First-principles data

Within PBEsol, the (101) face of CaCo2As2 (space group I4/mmm, no. 139) (11.0 Å thick film) is found to have a mean distance to the nearest neighbour of 2.387 Å, a distance between the film's outermost nuclei of 10.21 Å and a shortest distance between two atoms of 2.197 Å. Within HISS, the (11-20) face of MgCd2ZnSe4 (space group P3m1, no. 156) (8.4 Å thick film) (remark: doubtful: it includes the strain energy of another functional's geometry) is found to have a surface energy of 0.34 J/m². Within mBEEF, Ta4Cu3 (space group P6/mmm) is found to have a volume of 14.7 Å³ per atom. A neutral Au vacancy in NaAu3HfTe4 (space group P-43m, no. 215) (vs. pure elements, 36 atoms/cell) was studied in r²SCAN, where its formation energy equals 0.59 eV. The (110) surface of ScHfZn2 (space group P4/mmm) (4.6 Å film) was studied in r²SCAN, where its surface energy equals 1.69 J/m². Within PBEsol, a neutral Sb vacancy (site 1 of 3) in InGa4P2Sb3 (space group R3m, no. 160) (30 atoms/cell) is found to have a mean outward shift of the defect site's first shell of neighbours of -0.555 Å and a largest shift of a host atom of 1.202 Å. Within HSE06, Ga2Al2P3As (space group C2) is found to have a computed widest gap near the Fermi level of 2.063 eV and a computed gap between filled and empty levels of 2.063 eV. Ag substituting for Ru in YRuIrB2 (space group I-4m2) (1 in 5) was studied in PBEsol, where its density of states within about 0.4 eV of the Fermi level equals 0.344 states/eV per atom. A neutral Zr vacancy in In2MnZr2S6 (space group C2/m) (33-atom cell, from the pure elements) was studied in PET-OMat-S (machine-learned potential) (remark: not the ground state), where its formation energy equals 5.18 eV. Within MS-PBEl, Br incorporated on the Se sublattice in Ti3NSe (space group Cmcm, no. 63) (1 in every 6 substituted) (remark: doubtful: it includes the strain energy of another functional's geometry) is found to have a substitution energy of 2.44 eV. Within r2SCAN+D4, a neutral Ga vacancy (site 6 of 7) in Ga7P2As2Sb3 (space group Cm, no. 8) (vs. pure elements, 42 atoms/cell) (remark: doubtful) is found to have a formation energy of 1.97 eV. Within PBEsol, the (110) face of FeIr2Rh (space group Pmm2, no. 25) (4.3 Å thick film) (remark: not the ground state) is found to have a mean distance to the nearest neighbour of 2.557 Å, a distance between the film's outermost nuclei of 2.151 Å and a shortest distance between two atoms of 2.547 Å. Within r2SCAN+SOC, the (10-10) face of Sc3Pd2Cu (space group P-3m1, no. 164) (11.9 Å thick film) is found to have a density of states within about 0.2 eV of the Fermi level of 0.704 states/eV per atom. S substituting for As in In3AlN3As (space group P3m1) (1 in 4) was studied in AM05, where its density of states within about 0.4 eV of the Fermi level equals 0.054 states/eV per atom. Within HSE06, Al incorporated on the Ge sublattice (next to 5 Ge, 2 Mo and 3 Ti) in TiMo2Ge6 (space group C222, no. 21) (1 in every 24 substituted) is found to have a substitution energy of -0.53 eV. Within rSCAN, Rb2MgMnF6 (space group P4/mmm, no. 123) (remark: not the ground state) is found to have a net magnetic moment of 0.50 μB per atom.